DFT results

Compound	Space group	Method	Volumetric mass density [g/cm3]	ΔE vs. competing phases [meV/atom]	E_coh per atom [eV per atom]	Total DOS at the Fermi energy [per eV per atom]
Hf3ZrCN3	Pm-3m	r²SCAN	11.85	20	7.59	0.27
VPd2 intermetallic	Immm	r²SCAN	10.12	-48	4.60	0.63